Relaxed structures from a DFT study of these cases:
- N on Si's site with added H near the interface of Si3N4 on Si(001)
- N on Si's site near the interface of Si3N4 on Si(001)

They can include metastable forms and reference structures, such as a clean host or a free molecule. Learned potentials proposed many of the starting structures, and made any amorphous part.

A periodic cell (H19N73Si162, charge +1, net moment 1 μB), relaxed in r2SCAN:
254
Lattice="11.5491 0 0 0 11.5491 0 0.5542 0.4135 28.1478" pbc="T T T"
H 7.208 2.588 0.006
Si 6.571 8.966 0.035
N 6.877 3.559 0.061
N 11.419 5.044 0.101
N 6.573 10.655 0.13
H 0.116 6.016 0.257
N 4.058 3.969 0.475
N 4.172 0.241 0.578
Si 9.725 0.48 0.789
Si 9.93 4.587 0.975
Si 9.724 8.491 0.969
Si 2.499 3.483 1.142
Si 5.653 3.837 1.239
Si 2.563 11.54 1.236
Si 2.828 7.75 1.325
Si 5.662 11.435 1.414
Si 5.221 7.863 1.548
Si 9.968 2.399 2.208
Si 2.141 5.692 2.342
Si 9.774 6.422 2.379
Si 9.641 10.233 2.481
Si 6 1.942 2.587
Si 5.892 5.867 2.56
Si 2.177 9.662 2.576
Si 2.282 1.832 2.7
Si 5.728 9.698 2.94
Si 8.044 2.199 3.736
Si 0.198 6.086 3.682
Si 0.212 2.208 3.761
Si 7.902 6.121 3.821
Si 0.111 9.924 3.759
Si 3.95 5.839 3.925
Si 7.841 9.879 3.959
Si 4.152 1.97 4.059
Si 3.848 9.769 4.223
Si 7.929 4.123 5.123
Si 0.185 4.156 5.104
Si 0.211 7.954 5.115
Si 0.2 0.29 5.156
Si 7.892 0.289 5.236
Si 4.047 3.97 5.301
Si 7.911 7.974 5.324
Si 3.919 7.777 5.389
Si 4.023 0.152 5.489
Si 9.827 4.136 6.511
Si 9.844 0.304 6.566
Si 2.064 4.096 6.553
Si 6.017 4.058 6.562
Si 5.937 7.854 6.619
Si 9.94 7.939 6.617
Si 6.013 0.21 6.703
Si 2.03 0.277 6.667
Si 1.958 7.956 6.706
Si 9.815 2.236 7.916
Si 10.376 9.969 7.871
Si 2.036 2.217 7.965
Si 5.96 2.173 7.983
Si 5.954 5.944 7.973
Si 2.046 5.979 7.968
Si 9.828 6.001 7.968
Si 5.856 9.765 7.973
Si 1.822 9.941 8.067
H 9.063 9.742 8.842
N 0.224 10.258 8.925
Si 11.689 2.126 9.326
Si 3.991 2.167 9.293
Si 7.897 2.167 9.303
Si 3.994 5.96 9.298
Si 7.877 5.951 9.315
Si 3.873 9.784 9.344
Si 11.719 5.882 9.352
Si 7.591 9.736 9.583
Si 11.71 11.516 10.282
Si 4.002 0.194 10.596
Si 7.849 0.236 10.654
Si 3.986 4.067 10.689
Si 7.876 4.063 10.722
Si 3.967 7.834 10.72
Si 11.715 4.008 10.757
Si 7.823 7.747 10.826
Si 11.717 7.603 10.904
Si 9.863 11.539 11.825
Si 2.017 11.638 11.831
Si 5.905 0.219 11.958
Si 5.903 4.072 12.047
Si 2.102 4.034 12.107
Si 9.794 4.022 12.092
Si 5.854 7.801 12.148
Si 9.766 7.713 12.165
Si 2.114 7.756 12.184
Si 9.844 1.954 13.177
Si 2.094 2.006 13.281
Si 5.868 2.118 13.33
Si 9.789 9.718 13.342
Si 2.049 9.816 13.315
Si 5.955 9.853 13.296
Si 9.779 5.841 13.631
Si 2.137 5.857 13.646
Si 5.853 5.873 13.591
Si 7.88 1.95 14.479
Si 11.715 1.974 14.573
Si 4.016 9.999 14.575
Si 7.856 9.709 14.673
Si 11.694 9.745 14.711
Si 3.981 2.139 14.761
Si 7.789 5.794 14.943
Si 11.748 5.883 15.007
Si 4.011 5.874 15.154
Si 7.846 11.686 15.919
Si 4.103 8.191 15.972
Si 11.631 11.691 16.018
Si 4 0.252 16.13
Si 7.877 3.672 16.051
Si 11.714 3.742 16.086
Si 7.768 7.832 16.144
Si 11.828 7.949 16.25
Si 3.981 3.751 16.568
H 9.602 9.763 17.119
Si 9.677 0.647 17.286
Si 9.799 3.114 17.28
Si 9.731 8.277 17.313
Si 2.349 8.658 17.401
Si 6.025 11.67 17.386
Si 1.98 11.762 17.403
Si 5.9 8.502 17.456
Si 6.178 3.165 17.631
Si 1.804 3.277 17.732
N 6.07 10.102 18.172
N 2.1 10.224 18.26
N 6.288 1.512 18.454
N 1.618 1.614 18.48
N 2.763 7.413 18.548
N 5.652 7.348 18.727
H 6.375 6.635 18.785
N 9.811 3.971 18.86
N 6.657 4.301 18.917
N 1.34 4.503 18.93
H 11.581 7.162 18.907
H 6.793 10.065 18.902
N 4.021 5.077 19.421
Si 4.177 6.812 19.402
N 11.126 9.874 19.445
Si 9.923 11.139 19.411
Si 1.352 7.313 19.548
Si 9.816 8.7 19.618
Si 8.232 4.046 19.66
Si 11.335 4.229 19.751
Si 1.24 10.13 19.8
Si 0.78 1.349 20.056
N 8.74 10.064 20.123
N 10.666 0.856 20.23
Si 6.426 1.664 20.216
Si 5.376 4.279 20.168
Si 2.477 4.871 20.259
H 10.046 1.636 20.421
N 7.832 2.604 20.609
N 1.633 8.713 20.555
N 5.111 2.684 20.685
N 0.512 2.911 20.656
N 1.753 6.311 20.819
N 1.592 11.519 20.811
H 4.01 10.236 20.876
N 9.297 7.749 20.988
N 8.4 5.035 21.071
H 6.123 8.636 21.067
N 4.164 7.157 21.175
N 10.957 5.056 21.257
N 6.002 0.549 21.508
Si 2.587 7.708 21.533
N 5.793 5.085 21.643
H 6.531 5.774 21.579
Si 8.35 9.205 21.605
Si 9.601 6.138 21.675
N 6.625 9.204 21.748
N 3.106 4.359 21.807
N 3.996 10.386 21.887
Si 11.258 3.48 22.042
Si 8.305 3.579 21.988
Si 4.893 1.787 22.151
Si 4.301 5.688 22.202
Si 2.662 11.464 22.23
Si 5.707 10.562 22.296
N 3.178 1.566 22.362
N 9.792 2.77 22.378
H 11.607 8.767 22.492
Si 2.515 3.099 22.836
H 11.039 11.568 22.801
N 11.32 7.971 23.05
N 2.426 8.074 23.118
N 0.83 3.041 23.218
N 8.976 9.537 23.232
N 9.302 6.41 23.412
N 8.001 3.808 23.702
N 5.451 2.035 23.81
Si 9.83 8.08 23.828
N 2.109 10.836 23.81
N 10.905 11.525 23.812
N 8.233 0.943 23.854
Si 9.114 2.414 23.902
N 4.235 5.94 23.906
Si 1.115 7.427 23.934
N 6.06 10.823 24.005
N 1.37 5.785 24.086
H 4.451 7.927 24.244
Si 9.241 11.081 24.175
Si 2.68 9.245 24.318
Si 6.598 0.882 24.438
N 3.093 3.526 24.375
H 0.607 5.269 24.513
Si 8.399 5.326 24.473
Si 2.839 5.202 24.739
N 4.312 8.825 24.7
Si 11.992 2.748 24.842
Si 0.813 11.543 24.773
N 7.056 6.308 24.883
Si 5.508 5.644 25.013
N 10.284 2.516 25.075
Si 4.481 2.8 25.065
N 1.416 8.431 25.33
Si 5.566 9.775 25.291
N 1.304 1.491 25.536
N 10.109 8.398 25.556
N 5.254 4.143 25.792
N 11.953 4.089 25.908
N 8.827 10.845 25.857
N 9.116 4.889 26.013
N 11.905 10.717 26.148
N 6.589 1.012 26.185
N 3.939 1.738 26.316
Si 10.311 3.729 26.252
N 6.995 8.85 26.287
Si 11.676 9.039 26.263
Si 6.779 7.084 26.439
Si 8.835 9.232 26.353
N 2.827 5.343 26.483
N 4.765 10.583 26.533
N 5.203 6.529 26.563
Si 2.32 1.729 26.937
Si 8.016 0.401 27.026
Si 5.051 0.642 27
H 4.036 10.051 26.99
Si 4.457 5.073 27.067
Si 1.427 4.587 27.158
H 10.267 3.278 27.641
Si 8.594 5.104 27.68
N 7.794 6.599 27.694
Si 12.013 11.085 27.822
N 9.043 1.346 27.898
N 2.075 3.197 27.942
H 2.996 8.351 28.045
N 11.616 9.259 28.035
N 2.05 11.898 27.999
H 8.39 7.331 28.071
N 8.854 9.015 28.066

A periodic cell (H19N73Si162, charge +1, net moment 1 μB), relaxed in r2SCAN:
254
Lattice="11.5491 0 0 0 11.5491 0 0.5542 0.4135 28.1478" pbc="T T T"
H 7.163 2.566 0.02
Si 6.543 8.952 0.043
N 6.834 3.537 0.081
N 11.392 5.023 0.102
N 6.543 10.643 0.139
H 0.077 5.997 0.257
N 3.998 3.934 0.467
N 4.131 0.22 0.574
Si 9.699 0.451 0.802
Si 9.912 4.552 0.983
Si 9.701 8.469 0.966
Si 2.446 3.459 1.148
Si 5.584 3.804 1.239
Si 2.524 11.522 1.239
Si 2.774 7.727 1.336
Si 5.614 11.414 1.418
Si 5.173 7.84 1.543
Si 9.937 2.362 2.24
Si 2.09 5.67 2.367
Si 9.743 6.39 2.39
Si 5.813 5.816 2.535
Si 9.604 10.195 2.499
Si 5.917 1.92 2.608
Si 2.123 9.638 2.589
Si 2.23 1.807 2.716
Si 5.662 9.674 2.937
Si 7.977 2.187 3.708
Si 0.16 6.063 3.727
Si 0.176 2.136 3.815
Si 7.823 6.033 3.751
Si 11.612 9.886 3.788
Si 3.898 5.801 3.947
Si 7.771 9.855 3.937
Si 4.07 1.903 4.115
Si 3.79 9.741 4.238
Si 0.166 4.109 5.13
Si 7.916 4.084 5.137
Si 0.115 0.213 5.238
Si 7.793 0.303 5.173
Si 0.117 7.938 5.182
Si 7.756 7.867 5.195
Si 4.021 3.927 5.326
Si 3.837 7.746 5.411
Si 3.886 11.628 5.581
Si 9.689 0.222 6.524
Si 9.831 4.061 6.549
Si 9.698 7.834 6.482
Si 2.046 4.027 6.584
Si 6.007 4.031 6.573
Si 5.87 7.839 6.603
Si 5.948 0.188 6.678
Si 1.891 0.122 6.845
Si 1.897 7.931 6.769
Si 9.544 9.787 7.751
Si 9.82 2.126 7.925
Si 9.822 5.983 7.94
Si 2.04 2.148 8.002
Si 5.975 2.141 7.987
Si 2.06 5.93 7.971
Si 5.967 5.934 7.968
Si 5.905 9.759 7.961
Si 1.895 9.769 8.371
H 10.77 9.785 8.561
Si 4.019 2.148 9.308
Si 7.92 2.143 9.314
Si 4.021 5.965 9.3
Si 7.902 5.955 9.309
Si 0.189 6.067 9.343
Si 7.803 9.74 9.312
Si 11.712 2.008 9.361
Si 4.024 9.772 9.354
N 0.801 9.748 9.836
Si 4.088 0.187 10.623
Si 7.943 0.166 10.582
Si 0.397 8.142 10.647
Si 0.365 11.383 10.569
Si 4.02 4.069 10.681
Si 7.904 4.064 10.703
Si 11.738 4.065 10.706
Si 4.092 7.845 10.726
Si 7.933 7.839 10.717
Si 6.027 0.224 11.934
Si 9.917 11.573 11.865
Si 2.191 0.195 11.991
Si 5.945 4.086 12.037
Si 9.934 7.881 11.99
Si 2.127 4.085 12.082
Si 9.839 4.067 12.061
Si 2.209 7.848 12.149
Si 6.001 7.825 12.107
Si 9.898 2.01 13.171
Si 2.184 2.115 13.345
Si 5.937 2.129 13.309
Si 6.027 9.867 13.281
Si 9.831 9.759 13.359
Si 2.147 9.857 13.368
Si 9.894 5.963 13.5
Si 2.182 5.929 13.594
Si 5.936 5.912 13.554
Si 7.939 1.999 14.477
Si 11.767 2.019 14.579
Si 4.113 10.02 14.6
Si 7.904 9.73 14.685
Si 11.753 9.778 14.713
Si 4.072 2.194 14.783
Si 7.894 5.86 14.868
Si 11.803 5.931 14.968
Si 4.075 5.923 15.107
Si 7.895 11.722 15.903
Si 7.937 3.739 16.026
Si 4.162 8.209 15.983
Si 11.672 11.728 16.012
Si 4.052 0.289 16.128
Si 11.746 3.794 16.077
Si 7.813 7.852 16.141
Si 0.322 7.978 16.241
Si 4.035 3.807 16.562
H 9.638 9.786 17.128
Si 9.717 0.68 17.281
Si 9.835 3.155 17.275
Si 9.773 8.299 17.311
Si 2.391 8.681 17.396
Si 6.073 11.707 17.38
Si 2.022 11.791 17.402
Si 5.948 8.521 17.471
Si 6.22 3.221 17.619
Si 1.835 3.312 17.724
N 6.128 10.134 18.16
N 2.129 10.248 18.254
N 6.325 1.554 18.441
N 1.648 1.644 18.475
N 2.801 7.438 18.548
N 5.688 7.387 18.76
N 9.833 4 18.863
N 6.683 4.335 18.924
N 1.362 4.525 18.931
H 6.43 6.7 18.864
H 11.614 7.182 18.889
H 6.839 10.1 18.902
N 4.044 5.103 19.428
Si 4.207 6.837 19.414
N 11.149 9.89 19.442
Si 9.946 11.154 19.402
Si 1.381 7.333 19.536
Si 9.839 8.713 19.619
Si 8.254 4.068 19.662
Si 11.356 4.253 19.755
Si 1.262 10.149 19.792
Si 0.801 1.37 20.048
N 8.764 10.078 20.121
N 10.686 0.875 20.22
Si 6.441 1.686 20.209
Si 5.397 4.3 20.171
Si 2.496 4.892 20.257
H 10.063 1.657 20.392
N 1.656 8.732 20.546
N 7.845 2.623 20.606
N 5.124 2.703 20.681
N 0.523 2.929 20.654
N 1.766 6.33 20.812
N 1.607 11.537 20.803
H 4.008 10.247 20.875
N 9.308 7.761 20.987
H 6.136 8.662 21.039
N 8.412 5.051 21.077
N 4.175 7.17 21.191
N 10.969 5.069 21.266
N 6.007 0.563 21.499
Si 2.596 7.722 21.533
H 6.537 5.79 21.603
Si 8.359 9.217 21.599
N 5.802 5.096 21.656
Si 9.611 6.151 21.683
N 6.633 9.222 21.731
N 3.109 4.369 21.807
N 3.999 10.396 21.886
Si 11.258 3.486 22.04
Si 8.309 3.593 21.988
Si 4.897 1.799 22.143
Si 4.304 5.695 22.21
Si 2.664 11.475 22.23
Si 5.712 10.574 22.288
N 3.182 1.577 22.354
N 9.792 2.779 22.38
H 11.591 8.771 22.497
Si 2.511 3.105 22.83
H 11.022 11.568 22.802
N 11.305 7.97 23.05
N 2.413 8.079 23.117
N 0.826 3.037 23.215
N 8.967 9.539 23.234
N 9.291 6.412 23.422
N 7.993 3.808 23.7
N 5.442 2.034 23.811
Si 9.816 8.081 23.833
N 2.1 10.841 23.807
N 10.89 11.523 23.812
N 8.221 0.942 23.858
Si 9.104 2.413 23.898
N 4.224 5.94 23.914
Si 1.104 7.428 23.93
N 6.053 10.822 24.002
N 1.357 5.784 24.08
H 4.437 7.923 24.237
Si 9.227 11.08 24.181
Si 2.668 9.247 24.318
Si 6.586 0.881 24.442
N 3.081 3.525 24.372
H 0.592 5.27 24.507
Si 8.385 5.323 24.481
Si 2.823 5.199 24.737
N 4.3 8.819 24.696
Si 11.977 2.745 24.837
Si 0.798 11.54 24.772
N 7.039 6.3 24.894
Si 5.492 5.635 25.024
N 10.27 2.508 25.074
Si 4.464 2.793 25.065
N 1.401 8.431 25.327
Si 5.554 9.77 25.285
N 1.284 1.487 25.535
N 10.09 8.394 25.56
N 5.234 4.133 25.798
N 11.929 4.09 25.899
N 8.805 10.838 25.862
N 9.086 4.87 26.027
N 11.886 10.712 26.146
N 6.568 1.005 26.191
N 3.915 1.731 26.314
Si 10.292 3.719 26.254
N 6.975 8.839 26.291
Si 11.658 9.033 26.259
Si 8.812 9.224 26.358
N 2.801 5.334 26.48
Si 6.759 7.073 26.452
N 4.744 10.575 26.525
N 5.183 6.514 26.576
Si 2.295 1.718 26.937
Si 5.024 0.632 26.998
H 4.024 10.035 26.986
Si 7.99 11.938 27.034
Si 4.425 5.059 27.069
Si 1.402 4.577 27.153
H 10.255 3.259 27.643
Si 8.558 5.078 27.697
N 7.772 6.582 27.708
Si 11.986 11.073 27.823
N 9.021 1.327 27.913
N 2.034 3.181 27.939
N 11.59 9.247 28.031
N 2.019 11.888 27.999
H 8.372 7.309 28.085
H 2.937 8.315 28.056
N 8.828 9.004 28.071

A periodic cell (H19N73Si162, charge +1, net moment 1 μB), relaxed in r2SCAN:
254
Lattice="11.5491 0 0 0 11.5491 0 0.5542 0.4135 28.1478" pbc="T T T"
H 7.177 2.562 0.016
Si 6.551 8.95 0.039
N 6.842 3.532 0.075
N 11.396 5.029 0.098
N 6.548 10.639 0.134
H 0.081 6.002 0.251
N 4.011 3.937 0.468
N 4.14 0.223 0.573
Si 9.702 0.463 0.794
Si 9.915 4.559 0.98
Si 9.706 8.473 0.969
Si 2.455 3.461 1.146
Si 5.598 3.802 1.237
Si 2.533 11.52 1.235
Si 2.789 7.724 1.329
Si 5.624 11.412 1.414
Si 5.185 7.838 1.543
Si 9.946 2.369 2.221
Si 2.1 5.668 2.353
Si 9.752 6.395 2.379
Si 5.832 5.818 2.532
Si 9.61 10.211 2.482
Si 5.936 1.912 2.603
Si 2.137 9.638 2.575
Si 2.239 1.804 2.706
Si 5.678 9.676 2.934
Si 7.997 2.184 3.708
Si 0.166 6.064 3.712
Si 0.18 2.146 3.799
Si 7.841 6.04 3.756
Si 0.074 9.888 3.768
Si 3.911 5.797 3.93
Si 7.793 9.853 3.937
Si 4.083 1.911 4.099
Si 3.803 9.738 4.228
Si 0.171 4.112 5.113
Si 7.919 4.084 5.125
Si 0.132 0.216 5.207
Si 7.816 0.289 5.185
Si 0.138 7.941 5.153
Si 7.785 7.881 5.207
Si 4.029 3.929 5.312
Si 3.866 7.743 5.386
Si 3.914 0.085 5.556
Si 9.737 0.227 6.543
Si 9.829 4.064 6.529
Si 9.749 7.829 6.5
Si 2.05 4.032 6.565
Si 6.009 4.033 6.563
Si 5.887 7.838 6.602
Si 5.962 0.191 6.681
Si 1.921 7.901 6.727
Si 1.912 0.159 6.799
Si 9.487 9.786 7.726
Si 9.811 2.145 7.921
Si 9.814 5.967 7.939
Si 5.973 2.148 7.98
Si 2.045 2.162 7.993
Si 2.063 5.926 7.963
Si 5.967 5.933 7.961
Si 5.898 9.759 7.957
Si 1.93 9.775 8.245
H 11.231 9.721 9.073
Si 11.705 2.061 9.343
Si 4.016 2.156 9.303
Si 7.911 2.151 9.313
Si 0.184 6.018 9.327
Si 4.019 5.958 9.293
Si 7.893 5.95 9.309
Si 7.803 9.742 9.336
Si 4 9.775 9.363
N 0.56 9.751 9.653
Si 4.078 0.196 10.616
Si 7.923 0.18 10.588
Si 0.303 11.506 10.586
Si 4.015 4.071 10.684
Si 7.894 4.067 10.709
Si 11.728 4.068 10.729
Si 4.08 7.837 10.72
Si 7.911 7.825 10.724
Si 0.335 8.017 10.685
Si 6.007 0.224 11.939
Si 9.873 11.588 11.893
Si 2.176 0.175 11.975
Si 5.935 4.085 12.042
Si 9.886 7.862 12.026
Si 2.122 4.08 12.086
Si 9.821 4.066 12.071
Si 5.98 7.827 12.115
Si 2.199 7.861 12.14
Si 9.878 2.02 13.195
Si 2.162 2.103 13.342
Si 5.922 2.129 13.315
Si 6.016 9.869 13.286
Si 9.824 9.757 13.37
Si 2.13 9.857 13.374
Si 9.87 5.947 13.528
Si 2.159 5.929 13.592
Si 5.918 5.91 13.56
Si 7.917 1.996 14.488
Si 11.753 2.014 14.585
Si 4.1 10.022 14.6
Si 7.892 9.73 14.69
Si 11.74 9.778 14.723
Si 4.054 2.185 14.78
Si 7.869 5.857 14.884
Si 11.789 5.931 14.978
Si 4.057 5.928 15.108
Si 7.884 11.721 15.915
Si 7.923 3.735 16.036
Si 4.15 8.214 15.986
Si 11.666 11.726 16.024
Si 4.041 0.286 16.136
Si 11.741 3.79 16.082
Si 7.802 7.853 16.149
Si 11.863 7.977 16.25
Si 4.019 3.803 16.561
H 9.635 9.786 17.127
Si 9.708 0.679 17.287
Si 9.827 3.152 17.278
Si 9.765 8.299 17.315
Si 2.383 8.682 17.401
Si 6.062 11.704 17.382
Si 2.014 11.789 17.405
Si 5.937 8.523 17.473
Si 6.21 3.217 17.623
Si 1.829 3.309 17.729
N 6.115 10.133 18.168
N 2.126 10.248 18.259
N 6.316 1.554 18.442
N 1.645 1.643 18.478
N 2.792 7.435 18.548
H 6.418 6.689 18.849
N 5.68 7.382 18.755
N 9.828 3.999 18.862
N 6.677 4.334 18.924
N 1.357 4.525 18.931
H 11.606 7.18 18.894
H 6.838 10.099 18.899
N 4.039 5.1 19.427
Si 4.199 6.834 19.413
N 11.145 9.889 19.442
Si 9.942 11.154 19.408
Si 1.374 7.331 19.54
Si 9.835 8.713 19.622
Si 8.249 4.068 19.663
Si 11.352 4.252 19.756
Si 1.258 10.148 19.795
Si 0.798 1.369 20.051
N 8.761 10.078 20.123
N 10.684 0.873 20.224
Si 6.437 1.685 20.21
Si 5.392 4.299 20.173
Si 2.492 4.89 20.259
H 10.062 1.654 20.406
N 1.651 8.731 20.549
N 7.843 2.622 20.605
N 5.122 2.702 20.683
N 0.521 2.929 20.654
N 1.763 6.328 20.815
N 1.605 11.536 20.805
H 4.01 10.25 20.873
N 9.306 7.76 20.988
H 6.136 8.663 21.036
N 8.41 5.049 21.077
N 4.172 7.169 21.188
N 10.966 5.068 21.266
N 6.006 0.562 21.498
Si 2.593 7.722 21.534
H 6.536 5.791 21.599
Si 8.357 9.216 21.602
N 5.8 5.097 21.654
Si 9.609 6.149 21.684
N 6.632 9.219 21.733
N 3.109 4.369 21.807
N 4 10.395 21.884
Si 11.259 3.486 22.041
Si 8.31 3.591 21.989
Si 4.897 1.797 22.145
Si 4.303 5.696 22.21
Si 2.665 11.473 22.231
Si 5.712 10.572 22.288
N 3.182 1.576 22.354
N 9.793 2.777 22.378
H 11.595 8.773 22.5
Si 2.513 3.104 22.831
H 11.024 11.569 22.801
N 11.309 7.97 23.05
N 2.415 8.079 23.118
N 0.828 3.037 23.213
N 8.969 9.537 23.235
N 9.294 6.411 23.422
N 7.996 3.807 23.701
N 5.445 2.033 23.811
Si 9.82 8.08 23.834
N 2.103 10.84 23.807
N 10.893 11.522 23.811
N 8.225 0.942 23.857
Si 9.108 2.412 23.899
N 4.227 5.94 23.914
Si 1.107 7.428 23.932
N 6.056 10.821 24.001
N 1.361 5.785 24.081
H 4.441 7.923 24.236
Si 9.23 11.079 24.181
Si 2.671 9.247 24.319
Si 6.59 0.88 24.441
N 3.085 3.526 24.372
H 0.598 5.27 24.51
Si 8.389 5.321 24.482
Si 2.827 5.2 24.739
N 4.304 8.819 24.694
Si 11.982 2.746 24.836
Si 0.801 11.54 24.772
N 7.044 6.299 24.892
Si 5.496 5.636 25.022
N 10.276 2.509 25.072
Si 4.468 2.793 25.065
N 1.406 8.431 25.329
Si 5.558 9.77 25.285
N 1.289 1.488 25.533
N 10.096 8.393 25.559
N 5.239 4.134 25.797
N 11.937 4.091 25.896
N 8.809 10.837 25.861
N 9.093 4.869 26.026
N 11.889 10.713 26.145
N 6.571 1.004 26.188
N 3.92 1.732 26.313
Si 10.3 3.718 26.253
N 6.98 8.838 26.289
Si 11.663 9.034 26.262
Si 6.764 7.072 26.45
Si 8.818 9.224 26.357
N 2.807 5.335 26.481
N 4.747 10.576 26.523
N 5.188 6.515 26.574
Si 2.3 1.719 26.936
Si 5.028 0.632 26.997
H 4.027 10.036 26.983
Si 7.994 11.938 27.033
Si 4.432 5.059 27.069
Si 1.407 4.579 27.153
H 10.273 3.258 27.641
Si 8.564 5.076 27.695
N 7.776 6.579 27.706
Si 11.99 11.078 27.821
N 9.02 1.336 27.905
N 2.041 3.183 27.939
H 2.952 8.315 28.049
N 11.595 9.251 28.032
N 2.026 11.887 27.995
H 8.378 7.307 28.081
N 8.834 9 28.069
